magnesium tin nitride (space group I4̄2d) / DFT-r2SCAN / Fröhlich coupling constant α for electrons 0.392 / polaronic binding energy of a conduction electron 32 meV / electron-polaron mass m_pol 0.19 mₑ / αh 1.15 / polaron binding energy Ep (holes) 96 meV / polaron-renormalised hole mass 2.1 mₑ